Computed values

r2SCAN gives a disordered solid solution of Cu2ZnSi0.75Sn0.25S4 (Pmn2_1) a formation energy from the elements of -0.6 eV per atom.
r2SCAN gives Sr3Ga3SbSi2O14 (P321) a formation energy from the elements of -2.7 eV per atom.
r2SCAN gives Ba3Fe2PtO9 (C2/m) a formation energy from the elements of -2.0 eV per atom.
r2SCAN gives a disordered solid solution of LuxBi1−xVO4 (x = 0.125) (I4_1/amd) a formation energy from the elements of -2.3 eV per atom.
r2SCAN+rVV10 predicts that a random alloy of Mo0.639W0.361Se2 (P63/mmc) has a formation energy from the elements of -0.7 eV per atom.
r2SCAN+rVV10 gives AlPSe3S (P1) a formation energy from the elements of -0.5 eV per atom.
r2SCAN predicts that a disordered solid solution of GexIr1−xO2 (x = 0.25) (P4_2/mnm) (remark: Its Ir was calculated without spin, though such an ion may have a moment. In our three tests the state with spin was the lower, so these values may be a wrong state's) has a formation energy from the elements of -1.1 eV per atom.
r2SCAN+rVV10 predicts that a disordered solid solution of GaxAl1−xSb (x = 0.756) (F-43m) has a formation energy from the elements of -0.2 eV per atom.
r2SCAN+rVV10 predicts that a disordered solid solution of MgxAg1−xTe (x = 0.938) (P6_3mc) has a formation energy from the elements of -0.9 eV per atom.
r2SCAN+rVV10 gives BaSrPd (P3m1) a formation energy from the elements of -0.4 eV per atom.
r2SCAN gives Ag5Pb2O6 (P-31m) a formation energy from the elements of -0.6 eV per atom.
r2SCAN+rVV10 predicts that CsCaBiO3 (P2_1/m) has a formation energy from the elements of -2.0 eV per atom.
r2SCAN+rVV10 predicts that SrMg2Sb2 (P-3m1) has a formation energy from the elements of -0.9 eV per atom.
r2SCAN gives a random alloy of Al0.367Ga0.633N (P63mc) a formation energy from the elements of -1.0 eV per atom.
r2SCAN+rVV10 predicts that ZnSbO2Cl (P2_1/m) has a formation energy from the elements of -1.5 eV per atom.
r2SCAN predicts that AgCuHgSiSe4 (I-4) has a formation energy from the elements of -0.3 eV per atom.
r2SCAN+rVV10 predicts that Hg3Bi4Sb2 (P-1) has a formation energy from the elements of 0.1 eV per atom.
r2SCAN+rVV10 gives rock-salt tin(II) telluride (Fm-3m) a formation energy from the elements of -0.3 eV per atom. Experimentally, it has a formation enthalpy of -61.3 kJ/mol (298 K).
r2SCAN+U gives a disordered solid solution of (VxIn1−x)2O3 (x = 0.25) (R-3c) a formation energy from the elements of -2.0 eV per atom.
r2SCAN predicts that ScTi4N5 (Immm) has a formation energy from the elements of -2.0 eV per atom.
r2SCAN+rVV10 gives a disordered solid solution of PtxTi1−xSe2 (x = 0.619) (P-3m1) a formation energy from the elements of -0.7 eV per atom.
r2SCAN predicts that ZrCoP (Pnma) has a formation energy from the elements of -1.1 eV per atom.
r2SCAN+rVV10 predicts that Ag2InAlTe4 (I-4) has a formation energy from the elements of -0.4 eV per atom.
r2SCAN+rVV10 predicts that a disordered solid solution of CdxPb1−xSe (x = 0.861) (P6_3mc) has a formation energy from the elements of -0.7 eV per atom.
r2SCAN gives Y6WO12 (R-3) a formation energy from the elements of -3.6 eV per atom. In the lab, it shows a formation enthalpy of -6694 kJ/mol, or -3.6515 eV/atom.
r2SCAN gives a disordered solid solution of MnPd1−xNix (x = 0.5) (P4/mmm) a formation energy from the elements of -0.4 eV per atom.
r2SCAN+rVV10 predicts that Rb2PuI6 (P-1) has a formation energy from the elements of -1.4 eV per atom.
r2SCAN predicts that a disordered solid solution of NbCrAlC (P6_3/mmc) has a formation energy from the elements of -0.3 eV per atom.
r2SCAN predicts that stannite CCdTS has a formation energy from the elements of -0.5 eV per atom.
r2SCAN gives a disordered solid solution of CuAlxGa1−xS2 (x = 0.75) (I-42d) a formation energy from the elements of -0.9 eV per atom.
r2SCAN gives Ba2Bi2O5 (P21/c) a formation energy from the elements of -2.1 eV per atom.
r2SCAN predicts that CuZn2InSe4 (I-42m) has a formation energy from the elements of -0.7 eV per atom.